First-principles data

- Si2COS in Cc: MACE-MPA-0 (machine-learned potential) G_VRH 40.78 GPa, E_Hill 95.94 GPa, highest Γ-point phonon frequency of the simulation cell 856.3 cm⁻¹, Poisson's ratio (Hill) 0.176, polycrystalline longitudinal elastic wave velocity vl 6.547 km s⁻¹, speed of sound (shear waves, polycrystal) 4.104 km s⁻¹
- VWGe2Si2 in Amm2, neutral Ge-on-vanadium antisite defect (Ge_V), 36-atom cell, from the pure elements: PET-MAD-S 1.6 (machine-learned potential) ΔEf 3.80 eV
- hafnium titanium oxide (Hf3TiO8) in I-42m: DFT (PBEsol) volume 10.7 A^3/atom
- monoclinic NbTe2(0 1 0), 3.6 Å film: rev-vdW-DF2 work function 5.01 eV
- Ti, slab cut parallel to the (0001) plane, about 12 Å thick: vdW-DF-cx work function 4.62 eV
- SnGeTeSe3, freestanding sheet: MACE-MPA-0 (machine-learned potential) ΔEf -0.18 eV per atom
- β′-MgAg: r2SCAN meta-GGA density of electronic states g(E) within roughly 0.4 eV on either side of the Fermi level 0.264 states/eV per atom
- titanium iridium silicide (TiIrSi2) in Pmc2_1, (0 1 0) surface, 4.7 Å film: r2SCAN+rVV10 density of electronic states g(E) within roughly 0.2 eV on either side of the Fermi level 0.626 states/eV per atom
- MAX-phase Ti2GaC, neutral C monovacancy (V_C), 32-atom cell, from the pure elements: PET-OMAD-S (machine-learned potential) ΔEf 3.13 eV
- Pb2SSe in P4/nmm, neutral Pb-on-Se antisite defect (Pb_Se), 32-atom cell: SCAN (remark: doubtful) net magnetic moment of the simulation cell (spin only) 0.002 μ_B
- copper iron tin sulfide (Cu2FeSnS4) in Fmm2, Sb substituting for Sn (Sb_Sn), 1 in 4: SevenNet-0 (machine-learned potential) substitution energy 0.68 eV
- Co2ZrSi2 in I4/mmm, (100) surface, 9.3 Å film: PET-OMat-S (machine-learned potential) surface formation energy 2.43 J/m^2
- Bi3SbTe4Se2, freestanding sheet: HSE06 hybrid DFT valence band maximum below the vacuum level 5.67 eV
- yttrium silver telluride (YAgTe2) in P-42_1m: DFT (PBEsol) ΔEf -0.91 eV per atom
- InGaAsSb in R3m, Sn substituting for As (Sn_As), under +1.5% of biaxial strain in the (0001) plane (on the ordered crystal's own axes), 1 in 7: PET-MAD-S 1.6 (machine-learned potential) substitution energy 0.71 eV
- Ge2N2O(0 1 0) in Cmc2_1, 8.8 Å film: DFT (PBE) valence band maximum below the vacuum level 6.58 eV
- Ba6N2BiAs in Fm-3m: r2SCAN meta-GGA ΔEf -0.98 eV per atom
- Cs2SiF6(1 1 0) in Fm-3m, 12.5 Å film: optB88-vdW (remark: doubtful: it includes the strain energy of another functional's geometry) surface formation energy 0.28 J/m^2
- GaAl2P2N(1 0 0) in Imm2, 3.6 Å film: PET-OMAD-S (machine-learned potential) surface formation energy 0.82 J/m^2
- magnesium telluride (MgTe) in P6_422, (10-10) surface, 14.2 Å film: HSE06@PBE valence band maximum below the vacuum level 6.14 eV
- magnesium beryllium zinc sulfide (Mg2BeZn2S5) in R3m, As substituting for S (As_S) (next to 1 Be and 3 Zn), 1 in 20: DFT (PBEsol) cell parameter a 3.785 Å, lattice parameter c 47.35 Å, mean dopant–neighbour distance over the 4 closest atoms 2.340 Å, change in cell volume per atom 0.734 %
- gallium bismuth antimonide (Ga2BiSb) in P4mm: DFT (PBE) density ρ 7.279 g cm⁻³, average nearest-neighbor distance ⟨dNN⟩ 2.880 Å, mean Bi–neighbor distance (4 nearest neighbors) 2.934 Å, mean Sb–neighbor distance (4 nearest neighbors) 2.862 Å
- scandium indium nitride (ScInN2) in R-3m, (11-20) surface, 11.5 Å film: DFT (PBE) E_vac − E_CBM 3.82 eV
- Ti3CN2 in C2/m: PET-OMat-S (machine-learned potential) ΔEf -1.51 eV per atom